Formula; System; Method; Remark; Difference in gas-referenced transition-state energy between the covered and clean surfaces (covered − clean) [eV]
reaction Ru(cymene)(chd)* → Ru(chd)* + cymene* on Ru(0001) precovered with 3.8 NH per nm²; 1.59 nm² cell, chd: 1,3-cyclohexadiene, cymene: p-cymene; rev-vdW-DF2; "this method missed its lab check on clean surfaces' barriers; the clean surface's value is doubtful; DFT didn't follow the whole path; the saddle is mainly another motion than the bond's breaking; it binds differently on the clean surface"; 0.71